Relaxed structures from a DFT study of Si2H6 adsorbed on Co/Si-terminated CoSi(100) precovered with 3.2 Me-amd per nm²

They can include metastable forms and reference structures, such as a clean host or a free molecule. Learned potentials proposed many of the starting structures, and made any amorphous part.

A slab (C20Co64H51N10Si66), relaxed in rev-vdW-DF2 with the first 64 atoms held:
211
Lattice="12.4992 0 0 0 12.4992 0 0 0 27.5" pbc="T T F"
Co 0 2.219 6
Co 6.25 2.219 6
Co 3.125 5.344 6
Co 9.374 5.344 6
Co 0 8.469 6
Co 6.25 8.469 6
Co 3.125 11.594 6
Co 9.374 11.594 6
Si 0.983 0 6.055
Si 7.232 0 6.055
Si 4.107 3.125 6.055
Si 10.357 3.125 6.055
Si 0.983 6.25 6.055
Si 7.232 6.25 6.055
Si 4.107 9.374 6.055
Si 10.357 9.374 6.055
Si 4.687 0.58 6.874
Si 10.937 0.58 6.874
Co 2.468 1.562 6.929
Co 8.718 1.562 6.929
Si 1.562 3.704 6.874
Si 7.812 3.704 6.874
Co 5.593 4.687 6.929
Co 11.842 4.687 6.929
Si 4.687 6.829 6.874
Si 10.937 6.829 6.874
Co 2.468 7.812 6.929
Co 8.718 7.812 6.929
Si 1.562 9.954 6.874
Si 7.812 9.954 6.874
Co 5.593 10.937 6.929
Co 11.842 10.937 6.929
Co 4.687 2.468 8.21
Co 10.937 2.468 8.21
Co 1.562 5.593 8.21
Co 7.812 5.593 8.21
Co 4.687 8.718 8.21
Co 10.937 8.718 8.21
Co 1.562 11.842 8.21
Co 7.812 11.842 8.21
Si 0.58 1.562 8.264
Si 6.829 1.562 8.264
Si 3.704 4.687 8.264
Si 9.954 4.687 8.264
Si 0.58 7.812 8.264
Si 6.829 7.812 8.264
Si 3.704 10.937 8.264
Si 9.954 10.937 8.264
Co 5.344 0 9.138
Co 11.594 0 9.138
Si 3.125 0.983 9.084
Si 9.374 0.983 9.084
Co 2.219 3.125 9.138
Co 8.469 3.125 9.138
Si 0 4.107 9.084
Si 6.25 4.107 9.084
Co 5.344 6.25 9.138
Co 11.594 6.25 9.138
Si 3.125 7.232 9.084
Si 9.374 7.232 9.084
Co 2.219 9.374 9.138
Co 8.469 9.374 9.138
Si 0 10.357 9.084
Si 6.25 10.357 9.084
Co 0.012 2.219 10.426
Co 6.264 2.233 10.418
Co 3.132 5.339 10.422
Co 9.394 5.36 10.419
Co 0.021 8.472 10.426
Co 6.26 8.478 10.416
Co 3.135 11.591 10.422
Co 9.402 11.598 10.421
Si 7.249 0.012 10.471
Si 4.108 3.138 10.483
Si 10.363 3.128 10.493
Si 0.982 6.223 10.512
Si 7.232 6.254 10.487
Si 4.103 9.357 10.486
Si 10.365 9.366 10.484
Si 0.985 12.489 10.488
Si 4.727 0.578 11.266
Si 10.961 0.554 11.333
Co 2.459 1.53 11.343
Co 8.744 1.541 11.318
Si 1.567 3.633 11.344
Si 7.808 3.709 11.285
Co 5.598 4.677 11.345
Si 4.685 6.8 11.315
Si 10.955 6.811 11.323
Co 8.728 7.801 11.341
Si 1.603 9.918 11.329
Si 7.839 9.947 11.294
Co 5.583 10.936 11.305
Co 11.855 10.931 11.33
Co 11.854 4.662 11.36
Co 2.47 7.77 11.371
Co 4.722 2.468 12.572
Co 10.979 2.45 12.592
Co 1.587 5.466 12.607
Co 7.848 5.603 12.579
Co 4.7 8.703 12.595
Co 10.957 8.714 12.595
Co 1.608 11.828 12.621
Co 7.862 11.874 12.564
Si 6.843 1.591 12.802
Si 3.72 4.612 12.845
Si 9.979 4.712 12.824
Si 0.608 7.749 12.807
Si 6.845 7.773 12.767
Si 3.715 10.827 12.834
Si 9.936 10.892 12.788
Si 0.527 1.479 12.885
Co 8.45 3.113 13.337
Si 3.297 0.802 13.355
Si 0.088 10.237 13.395
Si 6.323 10.267 13.361
Si 9.464 0.974 13.529
Co 5.375 6.188 13.453
Co 11.638 6.181 13.48
Co 8.437 9.304 13.494
Co 5.423 12.38 13.478
Co 2.257 2.825 13.626
Si 6.325 4.101 13.639
Si 3.165 7.076 13.609
Si 9.425 7.179 13.609
Co 2.205 9.226 13.592
Co 11.538 12.283 13.62
Si 0.01 4.024 13.684
H 6.156 0.026 14.811
H 1.909 3.148 15.057
H 8.182 2.903 15.165
H 3.41 4.818 15.331
H 11.287 8.361 15.348
N 9.378 1.17 15.358
H 9.619 5.077 15.416
N 5.618 6.379 15.375
N 11.871 6.363 15.402
N 2.773 6.805 15.411
N 9.005 7.045 15.42
H 4.79 8.305 15.44
N 8.507 9.292 15.434
N 6.025 4.118 15.482
N 12.159 4.079 15.53
N 11.053 12.12 15.545
Si 2.638 1.601 15.611
H 6.251 2.063 15.61
H 9.909 3.192 15.623
N 2.318 9.06 15.567
H 8.176 11.352 15.553
Si 4.568 12.461 15.572
H 12.15 2.01 15.739
H 6.508 8.239 15.733
C 9.052 2.523 15.768
H 12.257 10.445 15.803
C 5.568 7.717 15.942
H 1.877 11.079 15.901
C 2.868 5.486 16.009
C 11.776 7.668 16.043
H 4.242 11.061 15.952
C 10.172 0.405 16.137
H 1.479 0.792 16.11
C 5.838 5.31 16.112
C 12.085 5.294 16.139
C 9.101 5.764 16.091
C 8.668 8.159 16.102
H 1.875 5.044 16.159
C 2.515 7.889 16.164
C 8.04 10.458 16.171
C 5.991 2.9 16.267
H 8.109 5.339 16.289
H 0.27 8.079 16.256
C 12.234 2.901 16.374
H 6.955 10.383 16.398
C 11.629 11.097 16.407
C 2.073 10.171 16.479
H 4.99 2.714 16.68
H 5.299 0.426 16.818
H 3.082 2.384 16.832
H 8.711 2.594 16.814
H 0.682 2.833 16.938
H 10.852 10.463 16.873
H 3.405 5.492 16.966
H 9.67 5.817 17.031
H 11.191 7.646 16.977
H 5.383 7.741 17.027
H 6.705 2.898 17.109
H 11.412 2.883 17.109
H 1.209 9.97 17.133
H 2.932 10.366 17.14
H 8.57 10.597 17.127
H 12.252 11.54 17.203
C 10.011 0.446 17.636
C 5.874 5.3 17.624
C 12.231 5.34 17.643
C 8.475 8.111 17.599
C 2.498 7.798 17.673
H 9.12 1.015 17.928
H 7.591 8.689 17.898
H 5.131 4.588 18.014
H 0.586 4.731 17.972
H 6.855 4.961 17.996
H 12.38 6.359 18.008
H 2.598 6.774 18.04
H 8.351 7.088 17.968
H 9.908 11.932 18.045
H 10.894 0.894 18.12
H 11.338 4.924 18.14
H 5.671 6.281 18.059
H 1.569 8.216 18.087
H 3.322 8.4 18.09
H 9.344 8.553 18.115

A slab (C20Co64H51N10Si66), relaxed in rev-vdW-DF2 with the first 64 atoms held:
211
Lattice="12.4992 0 0 0 12.4992 0 0 0 27.5" pbc="T T F"
Co 0 2.219 6
Co 6.25 2.219 6
Co 3.125 5.344 6
Co 9.374 5.344 6
Co 0 8.469 6
Co 6.25 8.469 6
Co 3.125 11.594 6
Co 9.374 11.594 6
Si 0.983 0 6.055
Si 7.232 0 6.055
Si 4.107 3.125 6.055
Si 10.357 3.125 6.055
Si 0.983 6.25 6.055
Si 7.232 6.25 6.055
Si 4.107 9.374 6.055
Si 10.357 9.374 6.055
Si 4.687 0.58 6.874
Si 10.937 0.58 6.874
Co 2.468 1.562 6.929
Co 8.718 1.562 6.929
Si 1.562 3.704 6.874
Si 7.812 3.704 6.874
Co 5.593 4.687 6.929
Co 11.842 4.687 6.929
Si 4.687 6.829 6.874
Si 10.937 6.829 6.874
Co 2.468 7.812 6.929
Co 8.718 7.812 6.929
Si 1.562 9.954 6.874
Si 7.812 9.954 6.874
Co 5.593 10.937 6.929
Co 11.842 10.937 6.929
Co 4.687 2.468 8.21
Co 10.937 2.468 8.21
Co 1.562 5.593 8.21
Co 7.812 5.593 8.21
Co 4.687 8.718 8.21
Co 10.937 8.718 8.21
Co 1.562 11.842 8.21
Co 7.812 11.842 8.21
Si 0.58 1.562 8.264
Si 6.829 1.562 8.264
Si 3.704 4.687 8.264
Si 9.954 4.687 8.264
Si 0.58 7.812 8.264
Si 6.829 7.812 8.264
Si 3.704 10.937 8.264
Si 9.954 10.937 8.264
Co 5.344 0 9.138
Co 11.594 0 9.138
Si 3.125 0.983 9.084
Si 9.374 0.983 9.084
Co 2.219 3.125 9.138
Co 8.469 3.125 9.138
Si 0 4.107 9.084
Si 6.25 4.107 9.084
Co 5.344 6.25 9.138
Co 11.594 6.25 9.138
Si 3.125 7.232 9.084
Si 9.374 7.232 9.084
Co 2.219 9.374 9.138
Co 8.469 9.374 9.138
Si 0 10.357 9.084
Si 6.25 10.357 9.084
Co 0.011 2.217 10.414
Co 6.264 2.217 10.42
Co 3.133 5.344 10.408
Co 9.402 5.355 10.415
Co 0.017 8.464 10.427
Co 6.274 8.495 10.422
Co 3.143 11.598 10.425
Co 9.374 11.595 10.437
Si 4.105 3.104 10.482
Si 10.361 3.109 10.492
Si 0.98 6.235 10.485
Si 7.247 6.267 10.46
Si 4.119 9.39 10.488
Si 10.362 9.38 10.496
Si 0.979 12.482 10.498
Si 7.232 12.487 10.52
Si 4.693 0.546 11.322
Si 10.923 0.53 11.31
Si 1.559 3.676 11.303
Si 7.845 3.686 11.283
Co 5.585 4.689 11.303
Co 11.85 4.658 11.346
Si 4.725 6.821 11.272
Si 10.977 6.82 11.316
Co 2.478 7.792 11.3
Co 8.727 7.823 11.316
Si 1.585 9.915 11.334
Co 11.865 10.878 11.334
Co 2.461 1.54 11.356
Co 8.726 1.541 11.357
Si 7.825 9.942 11.358
Co 5.603 10.917 11.385
Co 7.847 5.608 12.543
Co 4.7 2.438 12.586
Co 10.961 2.419 12.58
Co 1.572 5.558 12.589
Co 4.742 8.684 12.58
Co 11.004 8.748 12.616
Co 1.607 11.807 12.587
Co 7.836 11.817 12.657
Si 0.6 1.537 12.829
Si 6.868 1.502 12.807
Si 3.712 4.618 12.762
Si 9.972 4.639 12.779
Si 0.584 7.763 12.814
Si 6.839 7.775 12.838
Si 3.718 10.868 12.864
Si 9.948 10.913 12.884
Si 3.229 7.068 13.338
Si 6.333 3.988 13.356
Si 9.48 7.145 13.374
Co 11.604 12.416 13.369
Co 2.241 3.059 13.498
Co 8.465 3.074 13.477
Co 5.369 6.089 13.537
Co 11.588 6.129 13.515
Co 2.285 9.132 13.543
Co 5.342 12.434 13.484
Si 3.156 0.843 13.6
Si 12.493 3.973 13.602
Co 8.466 9.213 13.572
Si 0.201 10.295 13.63
Si 9.481 0.969 13.739
Si 6.324 10.29 13.681
H 1.827 2.627 14.875
H 5.843 6.619 14.882
N 5.323 0.442 15.346
H 8.033 5.334 15.265
H 7.324 0.068 15.428
N 3.07 0.576 15.427
H 12.155 1.685 15.359
N 8.689 3.351 15.383
N 11.992 3.752 15.386
H 11.199 11.556 15.43
H 1.06 0.181 15.495
Si 2.813 4.019 15.5
Si 4.923 5.092 15.542
N 11.793 6.03 15.459
N 2.183 8.991 15.471
N 8.284 9.135 15.493
N 6.113 9.9 15.489
N 0.273 10.258 15.491
N 9.325 1.134 15.626
H 12.076 8.071 15.583
H 10.295 8.734 15.613
H 4.132 10.557 15.617
H 3.989 7.942 15.733
H 5.841 3.937 15.924
H 1.842 5.093 15.902
C 6.575 0.583 16.025
C 8.498 4.664 15.999
H 2.523 6.981 15.983
H 9.249 11.577 15.996
C 4.247 0.678 16.06
H 6.856 1.645 16.117
C 12.161 2.503 16.092
C 11.912 4.886 16.105
C 7.159 9.355 16.148
C 1.893 0.289 16.197
C 9.049 2.353 16.163
C 12.106 7.205 16.241
C 2.977 7.975 16.153
C 9.403 8.564 16.215
C 1.255 9.621 16.165
C 11.8 11.043 16.202
H 9.465 5.112 16.282
H 9.289 7.471 16.348
C 4.952 10.266 16.283
C 9.36 0.014 16.559
H 0.605 2.497 16.654
H 0.619 7.113 16.663
H 2.02 11.841 16.742
H 11.342 2.31 16.794
H 2.844 3.2 16.781
H 4.97 5.894 16.838
H 11.125 10.432 16.82
H 12.248 11.821 16.84
H 1.658 1.074 16.931
H 7.843 4.622 16.885
H 4.621 9.431 16.904
H 6.547 0.136 17.035
H 5.183 11.096 16.962
H 11.414 7.371 17.086
H 10.293 12.489 17.142
H 3.051 8.113 17.243
H 9.562 9.026 17.206
H 8.536 0.056 17.283
C 4.323 1.035 17.523
C 12.023 4.863 17.611
C 6.975 8.989 17.6
H 5.019 1.876 17.663
C 9.093 2.54 17.665
H 6.145 8.271 17.695
C 1.251 9.63 17.68
H 3.35 1.342 17.915
H 9.507 3.52 17.924
H 0.522 5.222 17.911
H 11.897 3.86 18.026
H 7.863 8.522 18.031
H 4.694 0.194 18.133
H 8.07 2.503 18.079
H 11.28 5.53 18.072
H 0.907 8.669 18.09
H 2.264 9.81 18.069
H 0.596 10.41 18.078
H 9.685 1.772 18.173
H 6.716 9.871 18.207

A slab (C20Co64H51N10Si66), relaxed in rev-vdW-DF2 with the first 64 atoms held:
211
Lattice="12.4992 0 0 0 12.4992 0 0 0 27.5" pbc="T T F"
Co 0 2.219 6
Co 6.25 2.219 6
Co 3.125 5.344 6
Co 9.374 5.344 6
Co 0 8.469 6
Co 6.25 8.469 6
Co 3.125 11.594 6
Co 9.374 11.594 6
Si 0.983 0 6.055
Si 7.232 0 6.055
Si 4.107 3.125 6.055
Si 10.357 3.125 6.055
Si 0.983 6.25 6.055
Si 7.232 6.25 6.055
Si 4.107 9.374 6.055
Si 10.357 9.374 6.055
Si 4.687 0.58 6.874
Si 10.937 0.58 6.874
Co 2.468 1.562 6.929
Co 8.718 1.562 6.929
Si 1.562 3.704 6.874
Si 7.812 3.704 6.874
Co 5.593 4.687 6.929
Co 11.842 4.687 6.929
Si 4.687 6.829 6.874
Si 10.937 6.829 6.874
Co 2.468 7.812 6.929
Co 8.718 7.812 6.929
Si 1.562 9.954 6.874
Si 7.812 9.954 6.874
Co 5.593 10.937 6.929
Co 11.842 10.937 6.929
Co 4.687 2.468 8.21
Co 10.937 2.468 8.21
Co 1.562 5.593 8.21
Co 7.812 5.593 8.21
Co 4.687 8.718 8.21
Co 10.937 8.718 8.21
Co 1.562 11.842 8.21
Co 7.812 11.842 8.21
Si 0.58 1.562 8.264
Si 6.829 1.562 8.264
Si 3.704 4.687 8.264
Si 9.954 4.687 8.264
Si 0.58 7.812 8.264
Si 6.829 7.812 8.264
Si 3.704 10.937 8.264
Si 9.954 10.937 8.264
Co 5.344 0 9.138
Co 11.594 0 9.138
Si 3.125 0.983 9.084
Si 9.374 0.983 9.084
Co 2.219 3.125 9.138
Co 8.469 3.125 9.138
Si 0 4.107 9.084
Si 6.25 4.107 9.084
Co 5.344 6.25 9.138
Co 11.594 6.25 9.138
Si 3.125 7.232 9.084
Si 9.374 7.232 9.084
Co 2.219 9.374 9.138
Co 8.469 9.374 9.138
Si 0 10.357 9.084
Si 6.25 10.357 9.084
Co 0.008 2.216 10.427
Co 6.262 2.231 10.42
Co 3.133 5.338 10.42
Co 9.393 5.357 10.418
Co 0.023 8.473 10.427
Co 6.263 8.482 10.416
Co 3.138 11.592 10.421
Co 9.399 11.593 10.421
Si 7.249 0.008 10.476
Si 4.109 3.137 10.483
Si 10.359 3.122 10.496
Si 0.982 6.224 10.509
Si 7.232 6.253 10.486
Si 4.105 9.363 10.484
Si 10.365 9.365 10.484
Si 0.985 12.488 10.486
Si 4.728 0.578 11.271
Si 10.948 0.552 11.337
Co 2.461 1.527 11.34
Co 8.743 1.532 11.316
Si 1.567 3.631 11.339
Si 7.804 3.703 11.279
Co 5.597 4.68 11.347
Si 4.683 6.808 11.305
Si 10.957 6.811 11.319
Co 8.732 7.796 11.339
Si 1.609 9.917 11.33
Si 7.844 9.945 11.301
Co 5.584 10.94 11.311
Co 11.856 10.93 11.326
Co 11.852 4.659 11.357
Co 2.47 7.772 11.37
Co 10.969 2.45 12.601
Co 4.719 2.471 12.577
Co 1.586 5.464 12.598
Co 7.847 5.592 12.576
Co 4.703 8.715 12.587
Co 10.959 8.716 12.595
Co 1.613 11.825 12.617
Co 7.865 11.87 12.572
Si 6.844 1.594 12.806
Si 3.718 4.612 12.834
Si 9.983 4.701 12.827
Si 0.612 7.751 12.809
Si 6.85 7.782 12.756
Si 3.718 10.829 12.844
Si 9.937 10.893 12.797
Si 0.525 1.479 12.861
Co 8.445 3.116 13.327
Si 3.298 0.806 13.363
Co 5.373 6.219 13.429
Si 0.093 10.233 13.385
Si 6.332 10.271 13.371
Co 11.644 6.183 13.468
Co 8.448 9.277 13.507
Co 5.425 12.387 13.496
Si 9.473 0.995 13.578
Co 2.243 2.817 13.626
Si 6.319 4.122 13.648
Si 3.164 7.071 13.598
Si 9.432 7.147 13.6
Co 2.21 9.224 13.61
Co 11.548 12.292 13.603
Si 0.003 4.023 13.663
H 6.157 0.04 14.83
H 1.852 3.104 15.06
H 7.959 2.531 15.337
H 3.406 4.782 15.284
N 5.616 6.478 15.347
N 9.356 1 15.417
H 9.604 4.948 15.386
N 11.868 6.345 15.397
N 2.765 6.765 15.393
N 9.01 6.949 15.405
H 11.248 8.335 15.374
H 4.777 8.394 15.379
N 8.53 9.203 15.447
N 12.122 4.06 15.484
N 5.964 4.213 15.477
N 11.154 12.086 15.522
Si 2.527 1.546 15.608
H 11.963 1.994 15.588
H 5.76 2.174 15.592
N 2.345 9.022 15.598
H 8.213 11.258 15.583
Si 4.549 12.472 15.582
H 6.488 8.345 15.731
H 0.068 10.581 15.714
C 5.546 7.817 15.908
H 1.341 0.718 15.987
C 2.862 5.439 15.972
C 11.786 7.649 16.041
H 2.058 11.053 16.012
H 4.305 11.068 16.002
C 10.194 0.245 16.145
C 8.418 1.864 16.094
H 1.871 4.989 16.116
C 12.054 5.26 16.118
C 5.83 5.421 16.094
C 9.092 5.651 16.056
C 8.689 8.058 16.101
H 8.095 5.235 16.243
C 2.511 7.832 16.167
H 0.282 8.082 16.195
C 8.109 10.367 16.212
C 11.991 2.851 16.272
C 5.674 3.035 16.26
C 11.868 11.126 16.347
H 7.038 10.297 16.503
H 7.609 1.29 16.575
C 2.191 10.113 16.552
H 4.649 3.058 16.658
H 5.246 0.511 16.817
H 8.902 2.509 16.85
H 11.047 2.863 16.845
H 11.188 10.379 16.8
H 2.876 2.265 16.897
H 3.401 5.434 16.927
H 0.323 2.699 16.984
H 9.652 5.691 17.001
H 11.254 7.618 17.006
H 5.317 7.836 16.985
H 6.359 2.884 17.111
H 8.697 10.502 17.133
H 12.449 11.617 17.146
H 1.323 9.958 17.215
H 3.074 10.218 17.203
C 10.027 0.22 17.647
C 12.187 5.261 17.624
C 5.918 5.431 17.604
C 8.519 8.011 17.601
C 2.456 7.691 17.672
H 8.979 0.356 17.939
H 0.554 4.657 17.932
H 6.823 4.903 17.942
H 7.601 8.532 17.906
H 5.065 4.895 18.05
H 12.313 6.269 18.027
H 5.94 6.441 18.02
H 2.448 6.65 18
H 8.476 6.988 17.985
H 10.611 1.039 18.103
H 11.303 4.806 18.1
H 1.562 8.181 18.082
H 3.324 8.193 18.131
H 9.36 8.526 18.096
H 10.387 11.785 18.087

A slab (C20Co64H51N10Si66), relaxed in rev-vdW-DF2 with the first 64 atoms held:
211
Lattice="12.4992 0 0 0 12.4992 0 0 0 27.5" pbc="T T F"
Co 0 2.219 6
Co 6.25 2.219 6
Co 3.125 5.344 6
Co 9.374 5.344 6
Co 0 8.469 6
Co 6.25 8.469 6
Co 3.125 11.594 6
Co 9.374 11.594 6
Si 0.983 0 6.055
Si 7.232 0 6.055
Si 4.107 3.125 6.055
Si 10.357 3.125 6.055
Si 0.983 6.25 6.055
Si 7.232 6.25 6.055
Si 4.107 9.374 6.055
Si 10.357 9.374 6.055
Si 4.687 0.58 6.874
Si 10.937 0.58 6.874
Co 2.468 1.562 6.929
Co 8.718 1.562 6.929
Si 1.562 3.704 6.874
Si 7.812 3.704 6.874
Co 5.593 4.687 6.929
Co 11.842 4.687 6.929
Si 4.687 6.829 6.874
Si 10.937 6.829 6.874
Co 2.468 7.812 6.929
Co 8.718 7.812 6.929
Si 1.562 9.954 6.874
Si 7.812 9.954 6.874
Co 5.593 10.937 6.929
Co 11.842 10.937 6.929
Co 4.687 2.468 8.21
Co 10.937 2.468 8.21
Co 1.562 5.593 8.21
Co 7.812 5.593 8.21
Co 4.687 8.718 8.21
Co 10.937 8.718 8.21
Co 1.562 11.842 8.21
Co 7.812 11.842 8.21
Si 0.58 1.562 8.264
Si 6.829 1.562 8.264
Si 3.704 4.687 8.264
Si 9.954 4.687 8.264
Si 0.58 7.812 8.264
Si 6.829 7.812 8.264
Si 3.704 10.937 8.264
Si 9.954 10.937 8.264
Co 5.344 0 9.138
Co 11.594 0 9.138
Si 3.125 0.983 9.084
Si 9.374 0.983 9.084
Co 2.219 3.125 9.138
Co 8.469 3.125 9.138
Si 0 4.107 9.084
Si 6.25 4.107 9.084
Co 5.344 6.25 9.138
Co 11.594 6.25 9.138
Si 3.125 7.232 9.084
Si 9.374 7.232 9.084
Co 2.219 9.374 9.138
Co 8.469 9.374 9.138
Si 0 10.357 9.084
Si 6.25 10.357 9.084
Co 0.008 2.217 10.427
Co 6.262 2.231 10.42
Co 3.132 5.338 10.42
Co 9.393 5.357 10.418
Co 0.023 8.473 10.427
Co 6.263 8.482 10.416
Co 3.138 11.592 10.421
Co 9.399 11.593 10.42
Si 7.249 0.008 10.476
Si 4.109 3.137 10.483
Si 10.359 3.122 10.496
Si 0.982 6.224 10.509
Si 7.232 6.253 10.487
Si 4.105 9.363 10.484
Si 10.365 9.365 10.484
Si 0.985 12.488 10.486
Si 4.728 0.579 11.271
Si 10.948 0.552 11.336
Co 2.461 1.527 11.34
Co 8.743 1.532 11.316
Si 1.567 3.631 11.339
Si 7.804 3.703 11.28
Co 5.597 4.68 11.347
Si 4.683 6.808 11.305
Si 10.956 6.811 11.32
Co 8.732 7.796 11.339
Si 1.609 9.917 11.33
Si 7.844 9.945 11.301
Co 5.584 10.94 11.311
Co 11.857 10.929 11.325
Co 11.851 4.659 11.358
Co 2.47 7.772 11.37
Co 10.969 2.45 12.601
Co 4.719 2.471 12.577
Co 1.586 5.464 12.599
Co 7.847 5.592 12.577
Co 4.703 8.715 12.588
Co 10.959 8.716 12.595
Co 1.613 11.825 12.617
Co 7.865 11.87 12.573
Si 6.844 1.594 12.806
Si 3.718 4.612 12.834
Si 9.983 4.702 12.828
Si 0.612 7.751 12.809
Si 6.85 7.782 12.756
Si 3.718 10.829 12.844
Si 9.937 10.893 12.796
Si 0.525 1.48 12.86
Co 8.445 3.115 13.328
Si 3.297 0.806 13.362
Co 5.373 6.219 13.429
Si 0.093 10.233 13.384
Si 6.332 10.271 13.37
Co 11.644 6.184 13.469
Co 8.448 9.279 13.507
Co 5.425 12.387 13.496
Si 9.474 0.994 13.58
Co 2.243 2.817 13.626
Si 6.319 4.122 13.648
Si 3.164 7.071 13.598
Si 9.432 7.148 13.601
Co 2.21 9.224 13.61
Co 11.549 12.292 13.6
Si 0.003 4.024 13.664
H 6.158 0.041 14.829
H 1.852 3.104 15.06
H 7.959 2.525 15.334
H 3.407 4.782 15.285
N 5.615 6.478 15.347
N 9.361 1 15.42
H 9.602 4.952 15.389
N 11.867 6.346 15.398
N 2.765 6.765 15.393
N 9.009 6.953 15.406
H 11.248 8.336 15.375
H 4.774 8.393 15.381
N 8.528 9.206 15.447
N 12.122 4.061 15.486
N 5.964 4.213 15.477
N 11.161 12.087 15.517
Si 2.529 1.547 15.608
H 11.968 1.995 15.59
H 5.768 2.173 15.594
N 2.346 9.022 15.6
H 8.213 11.262 15.583
Si 4.55 12.474 15.582
H 6.487 8.346 15.724
H 0.085 10.594 15.713
C 5.546 7.817 15.907
H 1.344 0.718 15.987
C 2.861 5.438 15.972
C 11.785 7.65 16.042
H 2.065 11.054 16.016
H 4.305 11.069 16
C 10.205 0.249 16.145
C 8.428 1.871 16.096
H 1.869 4.988 16.113
C 12.054 5.261 16.119
C 5.828 5.42 16.094
C 9.091 5.655 16.058
C 8.686 8.062 16.102
H 8.094 5.24 16.246
C 2.512 7.831 16.168
H 0.281 8.083 16.196
C 8.101 10.371 16.209
C 11.995 2.851 16.274
C 5.678 3.034 16.26
C 11.876 11.13 16.342
H 7.028 10.303 16.489
H 7.627 1.301 16.593
C 2.195 10.112 16.555
H 4.652 3.052 16.657
H 5.249 0.51 16.817
H 8.918 2.53 16.836
H 11.198 10.376 16.786
H 2.877 2.266 16.896
H 11.055 2.861 16.851
H 3.397 5.433 16.928
H 0.332 2.702 16.983
H 9.652 5.696 17.003
H 11.253 7.619 17.007
H 5.323 7.838 16.985
H 6.363 2.886 17.113
H 8.679 10.505 17.137
H 12.446 11.621 17.15
H 1.328 9.959 17.219
H 3.079 10.214 17.205
C 10.062 0.218 17.649
C 12.188 5.263 17.624
C 5.912 5.43 17.605
C 8.513 8.014 17.601
C 2.458 7.691 17.673
H 0.556 4.659 17.932
H 6.821 4.909 17.945
H 7.596 8.539 17.904
H 9.049 0.481 17.969
H 5.062 4.886 18.048
H 12.314 6.271 18.027
H 5.925 6.44 18.022
H 2.452 6.65 18.001
H 8.465 6.992 17.984
H 10.763 0.938 18.107
H 11.305 4.807 18.102
H 1.563 8.179 18.084
H 3.325 8.194 18.131
H 9.355 8.525 18.098
H 10.305 11.732 18.06
